r2SCAN+rVV10 run on rhombohedral GdIBr (space group R3m) finished: bulk elastic modulus = 24 GPa
r2SCAN+rVV10 run on orthorhombic Bi₂MgSnO₈ (space group Imm2) finished: bulk elastic modulus = 156 GPa